Calculated properties

Q: What does r²SCAN+SOC give for yttrium monocarbide [F-43m]?
A: The mean atomic volume is 20 Å3/atom.